LAK on r2SCAN+rVV10 geometries gives As-doped 2H-MoTe2 (P63/mmc) with 1.56% of Te sites substituted (4.1×10²⁰ cm⁻³) (non-SOC calculation, bulk layered phase, ordered array of charge-neutral dopants, undoped lattice constants from r2SCAN+rVV10) (remark: not checked against measurements) an energy shift of the top of the valence band on doping, with the cores of the host atoms lined up of 0.086 eV, a Bloch spectral weight of the VB edge of 81 %, an As character at the top of the valence band of 3.5 %, a valence band edge spin splitting (minority minus majority) of 0.113 eV, an energy shift of the bottom of the conduction band on doping, with the cores of the host atoms lined up of 0.022 eV and a Bloch spectral weight of the CB edge of 98 %.
LAK on r2SCAN geometries predicts that Si-site-doped SiGe (F-43m) with 7.3×10²⁰ Zn atoms per cm³ (3.12% of that sublattice) (ordered alloy, neutral dopants in a periodic supercell, undoped r2SCAN lattice parameters, without SOC) (remark: not checked against measurements) has an energy shift of the top of the valence band on doping, with the cores of the host atoms lined up of 0.292 eV, a Bloch spectral weight of the VB edge of 79 %, a Zn character at the top of the valence band of 7.1 %, an energy shift of the bottom of the conduction band on doping, with the cores of the host atoms lined up of 0.085 eV, a Bloch spectral weight of the CB edge of 98 % and a proportion of the CBM wavefunction residing on Zn of 0.7 %.